DFT results

B4CO4 (110) (I-4), d_slab = 12.1 Å / HISS / computed band gap: 6.6 eV
SrNiGe2 (100) (Cmmm), d_slab = 10.3 Å / HSEsol / computed band gap: 0.0 eV
KTlI2 (11-20) (R-3m), d_slab = 7.4 Å / HSEsol / computed band gap: 3.2 eV
Au3O4 (P21/c) / hybrid DFT (HSE06) / computed band gap: 0.0 eV
Rb2NbF2Br4 (C2/m) / DFT (r2SCAN) (remark: doubtful: a missing or small moment may come from starting with too little spin, or none) / computed band gap: 0.0 eV
tin sesquiselenide (R-3m), nanosheet, 2L / HISS / computed band gap: 0.0 eV
Mg2CdN2 (I4/mmm) / DFT (r2SCAN) / computed band gap: 0.0 eV
MoVC2 (10-10) (P-3m1), d_slab = 9.9 Å / DFT (r2SCAN) / computed band gap: 0.0 eV
YAgAl4Ge2 (R-3m) / hybrid DFT (HSE06) / computed band gap: 0.0 eV
sodium trifluorocuprate (001) (Pnma), d_slab = 10.7 Å / HSE12s (remark: doubtful: the cells may differ in a second way, such as a distortion that only some of them made, so their differences needn't come from the stated change) / computed band gap: 5.9 eV
Ti4Ir2Co (0001) (R-3m), d_slab = 13.8 Å / hybrid DFT (HSE06) / computed band gap: 0.0 eV
BaNiCu2 (11-20) (R-3m), d_slab = 8.3 Å / r²SCAN+rVV10 / computed band gap: 0.0 eV
FePd4Ni7 (P2/m) / DFT-PBEsol / computed band gap: 0.0 eV
TaSeTe (P3m1), sheet, 4 layers / HISS / computed band gap: 0.0 eV
KNaCuS2 (Cmc21) / HISS / computed band gap: 0.0 eV
LiZnCl3 (C2/m), nanosheet, 2L / HSE06+D3 / computed band gap: 6.1 eV